Computed values

At the r²SCAN level, a (100) slab of tetragonal TaW (P4/nmm, no. 129) (TaW-terminated, with TaW beneath) shows a tensile surface stress averaged over directions of 2.6 N/m.